Task: estimate the r2SCAN+rVV10 result for CuGe<sub>2</sub>As<sub>3</sub> (space group Cc) (partner: Zn(0001), face: (0 1 0)).
Answer: work of adhesion to Zn(0001) (r2SCAN+rVV10) 1.01 J m⁻², adhesion-to-cohesion ratio for contact with zinc (0001) at the r²SCAN-rVV10 level 0.845 and interface energy with Zn(0001) (r2SCAN+rVV10) 0.46 J m⁻²